Relaxed structures from a DFT study of an O vacancy near the interface of Al2O3 on As-terminated In0.5Ga0.5As(001)

They can include metastable forms and reference structures, such as a clean host or a free molecule. Learned potentials proposed many of the starting structures, and made any amorphous part.

A periodic cell (Al116As112Ga48H8In48O161, charge -1, net moment 1 μB), relaxed in HSE06:
493
Lattice="11.849 11.7451 0 -11.849 11.7451 0 -0.5169 -0.4714 31.2563" pbc="T T T"
As 4.177 4.745 0.208
As -10.906 12.487 0.219
As -3.877 13.816 0.208
As 7.936 13.795 0.229
As 4.157 16.491 0.226
As -3.728 7.723 0.287
As 0.916 12.47 0.255
As -3.722 19.486 0.274
As -1.179 4.858 0.399
H 5.269 5.791 0.375
As -1.181 16.631 0.43
H 5.26 17.526 0.39
As 0.689 6.519 0.483
As 0.685 18.289 0.516
As -8.382 9.37 0.637
As 9.605 9.7 0.638
As 3.471 9.37 0.652
As -2.239 9.675 0.653
In -0.03 2.77 1.549
In -6.048 8.737 1.542
In 5.804 8.733 1.545
Ga -9.167 11.505 1.603
Ga 2.67 11.497 1.621
In -0.036 14.527 1.559
In -6.088 14.726 1.648
Ga -3.307 11.762 1.724
Ga 8.532 11.758 1.749
In 5.737 14.712 1.668
Ga 2.647 5.741 1.893
Ga -2.83 5.939 1.88
In -0.134 8.62 1.883
Ga 2.64 17.5 1.917
Ga -2.83 17.706 1.896
In -0.14 20.395 1.889
As -7.697 13.095 2.997
As 4.133 13.089 3.015
As -4.454 4.419 3.118
As -1.753 13.156 3.101
As 10.099 13.155 3.101
As -4.449 16.173 3.121
As 4.203 7.219 3.18
As -4.588 10.196 3.193
As 7.253 10.191 3.206
As 4.205 18.975 3.188
As 1.436 4.132 3.28
As 1.407 10.147 3.306
As 1.43 15.884 3.294
As 1.413 21.914 3.302
As -1.685 7.301 3.517
As -1.69 19.076 3.526
In -6.171 11.695 4.628
In 5.67 11.693 4.638
Ga -3.138 14.595 4.59
Ga 8.709 14.592 4.591
In 5.734 5.749 4.685
Ga 2.821 8.661 4.686
In -0.245 11.647 4.656
In 11.606 11.652 4.663
Ga -8.974 14.496 4.672
Ga 2.865 14.499 4.687
In 5.735 17.495 4.688
Ga 2.819 20.418 4.688
In -0.103 5.659 4.767
Ga -3.181 8.78 4.762
Ga 8.661 8.788 4.779
In -0.112 17.419 4.767
As -7.7 10.195 6.141
As 4.144 10.187 6.143
As -10.409 13.067 6.122
As -4.514 13.128 6.082
As 1.434 13.059 6.125
As 7.332 13.126 6.085
As 4.193 4.241 6.158
As -1.801 4.26 6.16
As 1.467 7.2 6.171
As -4.544 7.252 6.16
As 7.297 7.253 6.165
As -1.79 10.217 6.197
As 10.057 10.224 6.205
As -1.803 16.011 6.16
As 4.192 15.987 6.165
As 1.465 18.954 6.172
In -0.15 2.808 7.595
Ga 2.817 5.73 7.613
Ga -3.152 5.785 7.613
In -6.109 8.738 7.636
In -0.163 8.692 7.604
In 5.733 8.735 7.642
Ga -9.068 11.624 7.635
Ga 2.779 11.619 7.639
Ga -3.158 11.689 7.613
Ga 8.686 11.689 7.62
In -6.064 14.554 7.64
In -0.153 14.553 7.592
In 5.783 14.551 7.647
Ga -3.159 17.53 7.613
Ga 2.813 17.48 7.616
In -0.169 20.437 7.609
As -4.504 4.321 9.1
As 1.426 4.295 9.07
As -1.779 7.248 9.084
As 4.152 7.216 9.073
As -10.433 10.159 9.097
As -4.499 10.211 9.087
As 1.42 10.152 9.103
As 7.343 10.208 9.091
As -7.684 13.098 9.099
As -1.764 13.118 9.071
As 4.164 13.09 9.105
As 10.084 13.118 9.072
As 1.421 16.039 9.072
As -4.508 16.066 9.101
As -1.789 18.991 9.086
As 4.157 18.966 9.068
Ga 2.794 2.841 10.547
Ga -3.108 2.855 10.534
In -0.192 5.751 10.537
Ga -9.064 8.661 10.542
In -0.175 11.648 10.549
Ga -3.107 14.603 10.534
Ga 2.797 14.589 10.548
In -0.211 17.485 10.538
In -0.183 -0.101 10.551
In -6.124 5.777 10.575
In 5.717 5.771 10.578
Ga 2.786 8.653 10.557
Ga 8.707 8.742 10.57
Ga -3.129 8.75 10.566
In 5.77 11.648 10.604
In -6.069 11.663 10.59
As 1.389 1.416 11.995
As -1.733 4.255 12.033
As 1.375 7.211 12.021
As -4.517 7.263 12.002
As -7.651 10.114 11.969
As 4.199 10.092 11.996
As -4.462 13.183 12.026
As 1.397 13.16 11.996
As 7.375 13.183 12.023
As -4.535 19.003 12.013
As 1.373 18.953 11.991
As 4.141 4.284 12.065
As -1.746 10.21 12.054
As 10.088 10.205 12.05
As -1.751 15.998 12.053
As 4.148 16.038 12.06
Ga -9.043 11.631 13.308
Ga 2.814 11.632 13.318
Ga -3.144 5.752 13.397
Ga -3.181 17.49 13.419
Ga 2.684 5.708 13.5
In -0.161 8.714 13.532
Ga -3.052 11.779 13.506
Ga 8.763 11.76 13.498
Ga 2.689 17.474 13.483
In -0.173 20.436 13.5
In -0.161 2.826 13.607
In -6.063 8.721 13.55
In 5.767 8.682 13.596
In -6.039 14.62 13.554
In -0.145 14.579 13.607
In 5.808 14.626 13.56
As -10.416 10.289 14.813
As 1.452 10.307 14.848
As -7.694 13.033 14.793
As 4.149 13.043 14.799
As -1.852 7.195 14.881
As 4.029 7.162 14.934
As -4.419 10.318 14.887
As 7.404 10.31 14.906
As -1.862 18.931 14.871
As 4.022 18.987 14.87
As -4.492 4.465 15.015
As -1.719 1.381 15.149
As 1.389 4.281 15.146
As 1.407 16.05 15.127
As -4.521 16.187 15.062
As -1.67 13.124 15.167
Ga -3.029 8.849 16.321
Ga 8.795 8.82 16.313
Ga -8.983 8.923 16.287
Ga 2.869 8.895 16.287
In -6.285 5.86 16.442
In -6.197 11.595 16.367
In 5.622 11.6 16.389
Ga -9.06 14.308 16.414
Ga 2.845 14.383 16.425
Ga -3.158 2.971 16.478
In -0.316 5.827 16.499
Ga -3.105 14.723 16.483
In -0.31 17.57 16.479
In 5.526 5.753 16.568
In -11.931 11.552 16.6
In 0.012 11.607 16.681
As -5.228 8.036 17.507
As 0.763 8.024 17.496
As 6.582 8.012 17.505
As 0.763 19.767 17.486
As 4.708 15.433 17.592
H -3.398 12.105 17.725
H 8.414 12.117 17.755
As -9.721 12.348 17.775
As -4.505 13.142 17.753
As 7.306 13.156 17.781
As -7.273 15.29 17.753
As -1.161 9.533 17.925
As -7.126 9.642 17.861
As 4.694 9.632 17.864
As 2.189 12.485 17.893
As -1.184 21.248 17.913
As -1.819 16.268 18.245
As -1.85 4.519 18.251
H 1.094 7.737 18.946
H 1.085 19.47 18.936
Al 3.176 15.686 19.35
Al 2.997 3.935 19.436
O 9.577 11.489 19.74
O 1.508 16.277 19.74
O 1.392 4.635 19.755
O -4.961 5.896 19.813
O -2.274 11.488 19.763
Al -0.103 15.434 19.84
O -4.989 17.665 19.806
Al -0.182 3.721 19.875
Al -4.928 7.829 19.908
Al 6.889 7.861 19.903
Al -3.23 17.474 19.948
O -0.032 1.933 19.96
Al -3.213 5.699 19.983
O -0.04 13.656 19.966
Al -10.302 12.775 20.076
O -4.921 9.597 20.197
O 6.905 9.624 20.219
Al -4.392 13.474 20.187
Al 7.4 13.506 20.228
O -7.367 12.071 20.325
O 4.505 12.126 20.317
Al 1.551 12.789 20.268
O -3.077 7.473 20.402
O -3.092 19.245 20.384
Al -1.486 1.041 20.499
O -2.756 2.321 20.53
O 3.802 5.158 20.549
Al -3.545 10.657 20.526
Al 8.301 10.675 20.526
Al -1.458 12.761 20.538
O -2.729 14.064 20.496
O 3.859 16.934 20.531
Al -6.25 10.796 20.608
Al 5.591 10.849 20.645
Al 4.362 13.778 20.651
O -9.112 14.228 20.657
O -5.771 14.52 20.689
O 6.039 14.549 20.713
Al -7.36 13.682 20.764
Al -6.353 5.732 20.873
Al 5.454 5.751 20.854
O -4.758 11.898 20.93
Al 2.114 5.82 21.04
O 7.103 11.914 20.964
O -6.366 7.498 21.102
O 5.418 7.515 21.075
Al 2.179 17.451 21.082
O 0.914 11.467 21.209
O -10.745 11.592 21.267
O 2.601 7.5 21.421
O 2.67 19.173 21.442
O -0.729 15.61 21.528
O -0.714 3.811 21.609
O -3.116 4.941 21.609
O 0.372 6.34 21.598
O -3.139 16.718 21.572
O 0.46 18.054 21.605
Al -2.021 19.992 21.648
Al -2.057 8.216 21.694
O -0.303 20.574 21.828
O -0.367 8.806 21.928
O -2.744 9.854 21.885
O 9.135 9.876 21.871
Al -2.566 3.294 22.028
Al -7.691 8.278 22.018
Al 4.11 8.311 22.008
O -7.113 10.006 22.02
O 4.676 10.039 22.017
Al -2.522 15.087 21.958
O -1.373 0.735 22.279
O -1.456 12.507 22.335
Al 0.628 22.102 22.349
O -5.626 5.105 22.412
Al 1.048 7.786 22.425
Al 0.573 10.32 22.403
Al -5.675 15.066 22.437
O -5.631 16.87 22.375
Al 1.11 19.543 22.361
O 1.987 4.744 22.498
O -7.437 14.385 22.488
O 4.29 14.365 22.491
Al 2.457 14.542 22.456
Al 6.066 15.04 22.455
O 1.922 16.24 22.451
Al 0.184 4.943 22.631
O -4.063 14.287 22.611
O 7.723 14.289 22.641
Al 0.175 16.659 22.617
Al 2.716 3.18 22.71
Al -3.959 5.853 22.929
Al -3.959 17.658 22.888
O -2.625 7.128 23.001
O -9.923 9.37 23.003
O -2.582 18.909 22.966
O 1.868 9.342 23.067
Al -2.155 10.841 23.217
Al 9.708 10.86 23.219
Al -0.445 1.853 23.309
O 1.238 2.424 23.285
Al -0.626 13.558 23.5
Al -7.047 10.957 23.578
Al 4.726 10.978 23.586
O 1.099 13.974 23.565
O -1.794 14.863 23.628
O -1.792 2.961 23.675
O -7.74 7.71 23.732
O 4.08 7.709 23.714
O -5.959 12.481 23.722
O -0.481 10.756 23.833
O 5.819 12.483 23.759
O -0.46 22.454 23.804
O -3.419 11.723 24.016
O 8.411 11.755 23.99
Al -4.373 13.208 23.982
Al 7.403 13.211 24.002
O 1.233 7.199 24.11
O -8.306 12.243 24.107
O 3.464 12.241 24.139
O 1.265 19.021 24.071
O 7.066 7.103 24.181
O -0.422 5.111 24.313
O -4.785 7.005 24.271
O -5.739 14.889 24.285
O 6.046 14.882 24.311
O -0.392 16.927 24.308
O -3.566 4.812 24.388
O -5.722 10.004 24.403
O 6.068 9.998 24.365
Al -7.203 13.668 24.418
Al 4.548 13.696 24.427
O -3.577 16.651 24.364
Al -9.27 8.557 24.543
O -2.823 9.392 24.535
O 9.014 9.439 24.516
O 3.232 3.286 24.599
Al -3.072 7.674 24.642
Al 2.548 8.513 24.569
Al -3.063 19.46 24.597
O 3.199 15.003 24.743
Al -6.475 7.162 24.81
Al 5.385 7.186 24.765
O -8.095 9.956 24.845
Al -1.923 4.259 24.888
O 3.705 9.945 24.856
Al 7.656 10.431 24.933
Al -1.925 16.125 24.886
O -0.01 1.394 24.982
Al -4.134 10.421 25.006
Al -5.211 4.607 25.096
Al -5.182 16.353 25.086
Al 1.541 2.389 25.177
O 5.123 5.476 25.24
O -0.605 13.146 25.227
Al 0.839 5.949 25.345
Al 1.628 14.219 25.284
O 5.086 17.212 25.296
Al 0.812 17.844 25.309
Al -11.982 11.459 25.371
Al -0.277 11.398 25.465
Al -8.833 11.438 25.655
Al 2.948 11.417 25.678
O -3.879 13.431 25.738
Al 3.625 4.597 25.792
O 7.853 13.389 25.794
Al 3.592 16.341 25.846
O -10.503 10.739 25.927
O -2.278 18.707 25.923
O 2.517 5.892 25.951
O -2.281 6.921 25.96
Al -6.544 9.829 26.007
Al 5.267 9.828 25.985
O 1.262 10.738 25.95
O 2.443 17.607 25.97
O 1.005 3.718 26.194
O -6.864 13.69 26.241
O -6.545 8.071 26.333
O 5.3 8.068 26.312
O 2.183 8.423 26.322
O 2.378 12.999 26.33
O -9.377 13.05 26.254
O 4.892 13.665 26.276
O 0.908 15.378 26.316
O 2.21 20.165 26.299
O -2.006 3.421 26.438
Al -2.135 13.368 26.419
O -2.022 15.27 26.405
O -1.681 11.527 26.545
O 10.316 11.788 26.455
Al -2.372 1.644 26.588
O -4.758 10.222 26.632
O 7.069 10.23 26.576
Al -5.224 14.048 26.709
Al 6.505 14.045 26.747
O -5.038 15.823 26.73
O 6.78 15.806 26.745
O 0.312 6.607 26.922
O -7.457 11.095 26.875
O 4.359 11.074 26.882
O 0.285 18.453 26.894
Al -1.239 7.453 27.236
Al -1.276 19.276 27.229
O -0.7 9.138 27.34
O -0.721 20.98 27.25
Al 1.122 21.284 27.321
O 3.533 3.83 27.427
Al 1.107 9.524 27.366
Al 2.152 6.963 27.469
Al -8.313 13.761 27.5
O 3.482 15.569 27.491
Al 2.121 18.718 27.47
Al 3.47 13.745 27.555
Al 1.112 3.631 27.949
Al 5.201 7.587 28.046
Al 10.613 10.814 27.958
Al 1.065 15.361 28.04
Al -6.663 7.587 28.061
Al -1.27 10.7 28.057
Al 7.668 9.988 28.23
O -2.404 13.621 28.236
Al -2.176 15.416 28.206
Al -2.172 3.678 28.289
Al -5.118 4.804 28.345
O 3.83 6.498 28.258
Al -4.194 10.002 28.31
Al -5.094 16.554 28.332
O 3.801 18.249 28.261
O -2.502 1.905 28.358
O -5.288 6.538 28.44
O -3.502 8.44 28.428
O 8.377 8.434 28.362
O -11.401 11.114 28.362
O 0.423 11.063 28.413
O 6.87 13.732 28.409
O -4.902 13.752 28.385
O -5.268 18.29 28.426
O 1.856 2.107 28.579
Al -7.105 11.208 28.636
Al 4.727 11.186 28.638
O 1.767 20.19 28.644
O -0.5 4.058 28.65
O 1.694 5.224 28.713
O 1.783 8.403 28.665
O 9.028 11.09 28.678
O 1.829 13.836 28.661
O -0.543 15.811 28.717
O 1.642 16.997 28.743
O -3.409 4.87 28.753
O -1.53 6.692 28.827
O -7.16 9.132 28.784
O 4.697 9.125 28.784
O -2.813 11.051 28.836
O -3.391 16.614 28.75
O -1.528 18.48 28.82
O 4.431 13.042 28.915
O -7.383 13.069 28.877
Al 3.617 4.852 28.962
O 6.529 11.14 28.996
O -5.332 11.169 29.019
Al 3.575 16.615 28.992
Al -3.433 6.823 29.1
Al -3.763 12.57 29.143
Al -3.423 18.573 29.087
O -8.878 11.032 29.177
O 2.952 11.001 29.184
Al 7.969 12.517 29.181
O -6.417 15.797 29.204
O 5.409 15.803 29.228
Al -0.092 5.679 29.335
Al -10.302 12.192 29.322
Al 1.52 12.156 29.361
Al -0.137 17.435 29.379
Al 3.056 9.243 29.587
Al -8.8 9.271 29.574
Al -6.137 14.054 29.652
Al 5.654 14.063 29.686
H -2.344 9.391 30.478
H -2.358 21.19 30.462

A periodic cell (Al116As112Ga48H8In48O161, charge -2), relaxed in HSE06:
493
Lattice="11.849 11.7451 0 -11.849 11.7451 0 -0.5169 -0.4714 31.2563" pbc="T T T"
As 4.189 4.76 0.216
As -10.916 12.496 0.231
As -3.871 13.819 0.208
As 7.93 13.811 0.198
As 4.162 16.508 0.244
As -3.72 7.743 0.288
As 0.894 12.451 0.253
As -3.727 19.497 0.275
As -1.165 4.885 0.41
H 5.283 5.803 0.376
As -1.172 16.652 0.439
H 5.261 17.549 0.391
As 0.708 6.539 0.5
As 0.691 18.314 0.519
As 3.466 9.371 0.636
As 9.604 9.711 0.63
As -8.397 9.374 0.666
As -2.229 9.691 0.654
In 5.801 8.75 1.537
In -6.048 8.753 1.543
In -0.029 14.531 1.546
In -0.027 2.787 1.551
Ga -9.172 11.521 1.613
Ga 2.671 11.502 1.607
In -6.081 14.737 1.644
Ga -3.3 11.778 1.724
Ga 8.53 11.778 1.728
In 5.751 14.722 1.653
Ga 2.663 5.755 1.903
Ga -2.824 5.96 1.885
In -0.124 8.642 1.888
Ga 2.641 17.521 1.923
Ga -2.828 17.722 1.9
In -0.141 20.414 1.89
As -7.69 13.11 2.997
As 4.138 13.104 3
As -4.449 4.434 3.114
As -1.744 13.171 3.1
As 10.095 13.172 3.094
As -4.442 16.184 3.12
As 4.213 7.239 3.183
As -4.581 10.21 3.192
As 7.255 10.211 3.193
As 4.21 18.99 3.195
As 1.444 4.146 3.282
As 1.42 10.164 3.309
As 1.433 15.893 3.287
As 1.41 21.93 3.31
As -1.676 7.321 3.519
As -1.688 19.095 3.527
In -6.163 11.71 4.628
In 5.675 11.712 4.629
Ga -3.128 14.61 4.589
Ga 8.713 14.609 4.588
In 5.746 5.767 4.682
Ga 2.832 8.679 4.69
In -0.233 11.667 4.654
In 11.602 11.674 4.662
Ga -8.966 14.511 4.672
Ga 2.875 14.514 4.678
In 5.745 17.509 4.688
Ga 2.824 20.435 4.69
In -0.094 5.676 4.767
Ga -3.172 8.798 4.763
Ga 8.661 8.809 4.773
In -0.106 17.433 4.761
As -7.691 10.212 6.139
As 4.156 10.207 6.142
As -10.404 13.084 6.118
As -4.504 13.144 6.08
As 1.447 13.077 6.122
As 7.336 13.143 6.08
As -1.793 4.276 6.157
As 4.204 4.259 6.152
As 1.478 7.218 6.17
As -4.535 7.269 6.159
As 7.304 7.272 6.162
As -1.778 10.236 6.194
As 10.059 10.242 6.201
As -1.794 16.027 6.158
As 4.201 16.001 6.161
As 1.47 18.967 6.169
In -0.142 2.827 7.594
Ga 2.831 5.748 7.608
Ga -3.141 5.802 7.612
In -0.15 8.713 7.603
In -6.099 8.756 7.635
In 5.743 8.755 7.642
Ga -9.06 11.643 7.631
Ga 2.792 11.639 7.64
Ga -3.144 11.709 7.61
Ga 8.691 11.708 7.617
In -6.052 14.576 7.635
In -0.139 14.572 7.591
In 5.792 14.568 7.646
Ga -3.149 17.549 7.609
Ga 2.822 17.495 7.612
In -0.163 20.455 7.603
As -4.494 4.339 9.096
As 1.441 4.314 9.062
As 4.163 7.234 9.07
As -1.765 7.267 9.078
As -10.427 10.178 9.089
As -4.485 10.23 9.081
As 1.433 10.171 9.102
As 7.352 10.228 9.091
As -7.674 13.121 9.088
As -1.749 13.136 9.069
As 4.176 13.11 9.106
As 10.091 13.135 9.066
As -4.495 16.085 9.098
As 1.434 16.056 9.071
As -1.78 19.009 9.081
As 4.168 18.981 9.063
In -0.176 -0.083 10.547
Ga -3.098 2.872 10.533
Ga 2.806 2.86 10.542
In -0.171 5.774 10.528
Ga -9.055 8.679 10.532
Ga -3.091 14.623 10.532
In -0.201 17.504 10.534
In -6.112 5.795 10.577
In 5.731 5.792 10.577
Ga 2.801 8.673 10.558
Ga -3.113 8.771 10.562
Ga 8.717 8.761 10.569
In -6.053 11.692 10.578
In -0.157 11.671 10.553
In 5.785 11.67 10.607
Ga 2.812 14.61 10.554
As -7.64 10.143 11.942
As 1.397 1.437 11.986
As -1.707 4.271 12.015
As 1.389 7.232 12.018
As -4.494 7.279 11.991
As 7.327 7.277 12.013
As 4.215 10.11 11.994
As 10.097 10.224 12.048
As -4.443 13.201 12.021
As 1.416 13.18 12
As 7.385 13.207 12.025
As -1.733 16.013 12.05
As 1.382 18.974 11.98
As 4.156 4.3 12.057
As -1.729 10.23 12.051
As 4.162 16.058 12.064
Ga -9.033 11.648 13.292
Ga 2.84 11.654 13.325
Ga -3.112 5.765 13.384
Ga -3.165 17.506 13.415
Ga 2.699 5.724 13.494
In -0.144 8.738 13.536
In -6.04 8.76 13.516
Ga -3.024 11.807 13.51
Ga 8.771 11.778 13.5
In -6.021 14.637 13.549
Ga 2.696 17.498 13.482
In -0.16 20.454 13.495
In -0.153 2.843 13.605
In 5.782 8.704 13.6
In -0.12 14.605 13.617
In 5.822 14.65 13.579
As -7.821 7.31 14.82
As -10.408 10.316 14.802
As 1.472 10.329 14.844
As -7.684 13.05 14.777
As 4.165 13.064 14.812
As -1.836 7.216 14.874
As 4.045 7.174 14.927
As -4.401 10.337 14.872
As 7.413 10.333 14.914
As -1.844 18.946 14.865
As -4.464 4.501 14.996
As -1.716 1.404 15.147
As 1.402 4.3 15.138
As 1.439 16.067 15.133
As -4.501 16.199 15.056
As -1.635 13.139 15.175
Ga 8.809 8.833 16.305
Ga -3.016 8.872 16.32
Ga 2.888 8.913 16.277
Ga -8.971 8.954 16.28
In -6.185 11.608 16.346
In -6.293 5.913 16.372
In 5.634 11.63 16.414
Ga -9.045 14.322 16.404
Ga -3.163 2.995 16.482
In -0.301 5.848 16.497
Ga 2.902 14.413 16.472
Ga -3.073 14.744 16.484
In -0.288 17.583 16.472
In 5.544 5.764 16.561
In -11.925 11.574 16.589
In 0.083 11.642 16.71
As 0.779 8.047 17.489
As 6.601 8.018 17.5
As -5.21 8.052 17.503
As 0.782 19.784 17.472
As 4.752 15.543 17.554
H -3.39 12.108 17.699
As -4.494 13.15 17.725
As -7.253 15.296 17.737
H 8.428 12.141 17.762
As -9.706 12.357 17.759
As 7.318 13.181 17.805
As -1.143 9.559 17.912
As 4.705 9.637 17.857
As -7.103 9.663 17.853
As -1.166 21.263 17.899
As 2.233 12.514 17.961
As -1.825 4.53 18.245
As -1.804 16.29 18.241
H 1.109 7.757 18.939
H 1.108 19.493 18.921
Al 3.019 3.919 19.429
Al 3.231 15.634 19.366
O 1.415 4.619 19.747
O 9.615 11.47 19.744
O 1.529 16.267 19.722
O -4.939 5.899 19.803
O -2.312 11.477 19.788
Al -0.075 15.439 19.826
O -4.978 17.659 19.804
O -0.012 1.919 19.941
Al -0.162 3.707 19.869
Al -4.932 7.812 19.914
Al 6.904 7.857 19.901
O -0.074 13.666 19.859
Al -3.188 5.713 19.968
Al -3.219 17.463 19.954
Al -10.285 12.761 20.068
O -4.944 9.574 20.211
O 6.924 9.622 20.219
Al -4.4 13.453 20.157
O -7.401 12.046 20.334
O 4.573 12.13 20.303
Al 7.42 13.51 20.272
O -3.086 7.487 20.436
Al 1.479 12.783 20.37
O -3.082 19.236 20.389
Al -1.461 1.03 20.503
O -2.726 2.307 20.538
O 3.823 5.151 20.534
Al -3.583 10.635 20.523
Al 8.33 10.666 20.524
Al -1.447 12.77 20.471
O -2.753 14.065 20.46
O 3.868 16.969 20.51
Al -6.284 10.768 20.602
Al 4.373 13.799 20.562
Al 5.63 10.858 20.67
O -9.095 14.218 20.652
O -5.77 14.493 20.693
O 6.064 14.555 20.72
Al -6.346 5.713 20.846
Al -7.357 13.654 20.78
Al 5.469 5.74 20.854
O -4.789 11.883 20.914
Al 2.141 5.808 21.031
O 7.151 11.905 20.991
O -6.355 7.48 21.117
O 5.434 7.507 21.075
O 0.607 11.42 21.116
Al 2.191 17.41 21.079
O -10.75 11.577 21.254
O 2.61 7.497 21.41
O -0.72 15.568 21.524
O 2.668 19.151 21.459
O -0.679 3.773 21.608
O -3.071 4.915 21.568
O 0.404 6.296 21.59
O -3.141 16.698 21.576
O 0.467 18.022 21.627
Al -2.013 19.978 21.657
Al -2.143 8.223 21.79
O -0.296 20.553 21.819
O -2.776 9.896 21.936
O 9.149 9.865 21.877
Al -2.522 15.058 21.946
Al -2.545 3.273 22.045
Al -7.691 8.242 22.033
Al 4.123 8.313 21.995
O -0.429 8.725 21.956
O -7.126 9.978 22.026
O 4.683 10.044 22.018
O -1.362 0.738 22.289
O -1.512 12.664 22.312
Al 2.388 14.415 22.33
Al 0.623 22.087 22.341
O -5.617 5.088 22.385
Al 1.039 7.757 22.408
Al 0.487 10.265 22.357
Al -5.657 15.033 22.444
O 1.92 16.165 22.417
O -5.627 16.841 22.373
Al 1.113 19.521 22.362
O 2.04 4.736 22.495
O -7.426 14.349 22.498
O 4.261 14.349 22.501
Al 6.03 15.017 22.462
Al 0.232 4.895 22.623
O -4.053 14.228 22.632
O 7.724 14.286 22.632
Al 0.191 16.614 22.627
Al 2.739 3.166 22.721
Al -3.96 5.746 22.877
Al -3.963 17.648 22.89
O -2.794 7.118 23.044
O -9.928 9.366 23.005
O 1.823 9.351 23.025
Al -2.135 11.115 23.023
O -2.581 18.896 22.973
Al 9.702 10.864 23.221
Al -0.438 1.866 23.312
O 1.247 2.437 23.287
Al -0.632 13.651 23.518
Al -7.053 10.918 23.59
Al 4.719 11.014 23.579
O 1.082 13.983 23.624
O -1.809 14.933 23.632
O -1.765 2.979 23.695
O 4.076 7.715 23.699
O -5.964 12.435 23.734
O -7.762 7.701 23.758
O -0.571 10.762 23.762
O 5.818 12.52 23.763
O -0.468 22.435 23.8
O -3.426 11.616 24.043
O 8.408 11.76 23.993
Al -4.375 13.132 23.995
Al 7.408 13.23 24.004
O 1.25 7.204 24.098
O -8.313 12.224 24.114
O 3.46 12.257 24.149
O 1.25 19.035 24.085
O 7.051 7.123 24.152
O -3.535 4.751 24.325
O -0.368 5.1 24.293
O -5.745 14.861 24.289
O 6.043 14.942 24.323
O -0.388 16.932 24.323
O -5.735 9.942 24.413
O 6.052 10.027 24.361
Al -7.201 13.638 24.422
Al 4.529 13.743 24.412
O -3.602 16.665 24.383
O -4.877 6.732 24.503
Al 2.536 8.529 24.536
O 8.998 9.439 24.519
O 3.243 3.268 24.605
Al -9.296 8.566 24.553
Al -3.082 19.462 24.592
Al 5.376 7.177 24.75
Al -3.155 7.443 24.78
O 3.682 9.952 24.829
O 3.194 15.008 24.809
Al -1.902 4.323 24.917
Al -6.578 7.125 24.902
O -2.922 9.117 24.862
O -8.109 9.948 24.862
Al 7.644 10.44 24.931
Al -1.94 16.162 24.909
O 0.01 1.38 24.972
Al -4.125 10.286 25.033
Al -5.224 4.75 25.065
Al -5.191 16.321 25.093
Al 1.546 2.38 25.181
O 5.129 5.466 25.235
O -0.729 13.106 25.187
Al 0.869 5.945 25.324
Al 1.657 14.222 25.304
Al 0.778 17.879 25.322
Al -0.352 11.365 25.413
Al -11.989 11.451 25.361
O 4.98 17.194 25.372
Al -8.847 11.429 25.667
Al 2.917 11.412 25.661
O -3.889 13.397 25.732
Al 3.635 4.579 25.794
O 7.855 13.412 25.784
O 2.54 5.885 25.939
O -10.519 10.728 25.933
O 1.205 10.726 25.898
Al 3.533 16.329 25.907
O -2.3 18.702 25.923
O -2.213 6.593 25.966
Al -6.561 9.831 26.027
Al 5.247 9.827 25.969
O 2.378 17.591 26.019
O 1.017 3.704 26.205
O -6.868 13.656 26.244
O 5.286 8.064 26.296
O 2.182 8.429 26.295
O -9.383 13.04 26.264
O 4.883 13.687 26.285
O 2.185 20.156 26.315
O -1.99 3.428 26.442
O -6.599 8.08 26.388
O 10.311 11.801 26.445
O 2.36 12.972 26.354
Al -2.157 13.341 26.416
O -2.055 15.265 26.408
O 0.866 15.315 26.352
Al -2.375 1.662 26.571
O 7.054 10.216 26.571
O -1.704 11.489 26.553
O -4.826 10.257 26.658
Al -5.23 14.015 26.709
Al 6.5 14.121 26.69
O -5.055 15.791 26.738
O 6.799 15.879 26.714
O 0.35 6.587 26.909
O -7.496 11.077 26.905
O 4.334 11.062 26.872
O 0.242 18.469 26.914
Al -1.228 7.365 27.211
Al -1.32 19.286 27.244
O -0.721 9.07 27.305
Al 1.079 9.502 27.33
O -0.748 20.988 27.256
Al 1.098 21.279 27.328
O 3.549 3.815 27.428
Al 2.163 6.971 27.441
Al -8.314 13.743 27.507
O 3.419 15.549 27.547
Al 2.08 18.712 27.498
Al 3.462 13.725 27.56
Al 10.598 10.83 27.949
Al 1.098 3.612 27.957
Al 5.193 7.579 28.031
Al -1.295 10.631 28.035
Al -6.701 7.586 28.109
Al 1.048 15.33 28.068
Al 7.656 9.986 28.222
O -2.42 13.599 28.233
Al -2.195 15.395 28.203
O -2.514 1.91 28.348
Al -2.184 3.687 28.274
Al -5.131 4.821 28.334
O 3.822 6.487 28.25
Al -4.214 9.979 28.304
Al -5.106 16.537 28.333
O 3.763 18.245 28.296
O -3.495 8.414 28.381
O 8.366 8.427 28.357
O 0.402 10.999 28.404
O -11.418 11.117 28.369
O -4.912 13.714 28.383
O 6.859 13.759 28.359
O -5.278 18.276 28.417
O -5.313 6.551 28.476
O 1.853 2.097 28.589
O 1.782 8.392 28.638
Al 4.715 11.185 28.624
O -0.51 4.041 28.665
O 1.694 5.182 28.738
O 9.01 11.096 28.662
Al -7.12 11.186 28.663
O 1.801 13.799 28.686
O -0.569 15.789 28.735
O 1.736 20.194 28.662
O -3.421 4.877 28.763
O -1.514 6.67 28.832
O -7.19 9.129 28.836
O 4.694 9.114 28.774
O -2.825 11.016 28.836
O -3.408 16.595 28.759
O 1.602 16.989 28.77
O -1.559 18.472 28.831
O 4.424 13.032 28.919
O -7.39 13.053 28.891
Al 3.601 4.841 28.961
O 6.518 11.147 28.98
Al 3.544 16.611 29.022
Al -3.429 6.816 29.106
O -5.343 11.138 29.058
Al -3.77 12.538 29.143
Al 7.95 12.534 29.135
Al -3.444 18.563 29.088
O -8.898 11.03 29.21
O 2.941 10.99 29.176
O -6.419 15.778 29.216
O 5.397 15.807 29.215
Al 1.49 12.118 29.346
Al -10.316 12.189 29.331
Al -0.087 5.652 29.366
Al -0.171 17.417 29.387
Al 3.047 9.234 29.565
Al -8.837 9.271 29.601
Al 5.656 14.068 29.647
Al -6.137 14.035 29.651
H -2.334 9.402 30.479
H -2.356 21.192 30.453
